Formula & Space group & System & Theory & Result & experimental value \\
\hline
AlBO$_2$F$_2$ & Pnma & - & PBE0 & magnetic moment 0.00 μB/atom & - \\
LuFe$_2$O$_4$ & Pm & - & r2SCAN+U & density 7.46 g/cm³; energy above competing phases 27 meV/atom & - \\
YMg$_2$Pd$_3$ & P-3m1 & - & r²SCAN & bulk modulus 97 GPa & - \\
Rh2CuIn & Fm-3m & - & r²SCAN & centre of the filled Cu d states -2.17 eV & - \\
chalcopyrite AgInSe$_2$ & I-42d & - & HSE06 & calculated least direct gap 0.96 eV; density 5.59 g/cm³; energy above competing phases -53 meV/atom & band gap 1.2 eV (chalcopyrite, direct), density 5.81 g/cm³ (chalcopyrite, X-ray) \\
Ta$_4$GaC$_3$ & P6$_3$/mmc & nonmagnetic calculation & r²SCAN & volume 12.7 Å³/atom & - \\
RbCoI$_4$ & P-1 & - & r2SCAN+U+rVV10 & volume 41.7 Å³/atom & - \\
AgMgF3 & R-3 & - & r²SCAN & density 4.71 g/cm³; cohesive energy 4.17 eV/atom & - \\
ordered Cs$_{0.875}$Na$_{0.125}$Si & Pa-3 & - & r²SCAN & density 3.14 g/cm³; energy above competing phases -12 meV/atom; cohesive energy 2.87 eV/atom & - \\
Ac$_4$S$_3$F$_2$ & R-3m & - & r2SCAN+rVV10 & formation energy -2.84 eV/atom & - \\
Li$_2$PbMgO$_4$ & I-4m2 & - & AFQMC on cohesion (with the RPA's size correction) & cohesive energy by AFQMC 4.40 eV per atom; share of the cohesive energy that comes from correlation 42 % & - \\
ordered TlI$_{0.5}$Br$_{0.5}$ & P4/mmm & - & r2SCAN+rVV10 & formation energy -0.83 eV/atom & - \\
RbGdO$_2$ & R-3m & - & PBE & bulk modulus 74 GPa & - \\
double perovskite Sr$_2$CrTaO$_6$ & - & - & r²SCAN & magnetic moment 0.00 μB/atom & - \\
Ni$_6$P & Pmmn & - & PBE & density 8.09 g/cm³; energy above competing phases 131 meV/atom; cohesive energy 4.70 eV/atom; states at Fermi level 0.97 per eV per atom & - \\
Hf$_2$Ta$_3$C$_3$N$_2$ & I4/mmm & - & r²SCAN & magnetic moment 0.00 μB/atom & - \\